DFT results

Within RPBE, a (100) slab of monoclinic AuCuAl2 in P2_1/m (12.4 Å film) (remark: doubtful: the k-mesh, or the interpolation on it, may be too coarse) is found to have an electronic density of states near the Fermi level (within about 0.2 eV) of 0.249 states/eV per atom.
Within PBEsol, a (010) slab of orthorhombic TiNiGe in Pnma (5.6 Å film) is found to have a vacuum work function of 4.33 eV.
Within PBE, a (10-10) slab of hexagonal LaPd2Zn in P6_3/mmc (3.8 Å film) is found to have an electronic density of states near the Fermi level (within about 0.2 eV) of 0.645 states/eV per atom.
Fe substituting for Ge in ZnGeN2 in P3m1 (1 in 9) was studied in LDA (remark: doubtful: the moment doesn't fit the electron count, so bands are partly filled on this k-mesh), where its M_tot per cell equals 4.24 μB and its maximum spin magnetic moment on a single atom equals 3.510 μB.